Calculated properties

2H-AlN, nearest-neighbor Li_Al–S_N pair, charge +1, spin 1, about Cs symmetry, nucleus: Al with 4 N at 1.87 to 1.89 Å, 1.89 Å from the atom with the most spin, mean of 4 alike by PBEsol on HSE06 geometries (remark: the isotropic part lacks core polarization) -> ²⁷Al Fermi contact coupling A_iso -10.8 MHz, ²⁷Al anisotropic hyperfine constant b (A∥ = a + 2b) 0.35 MHz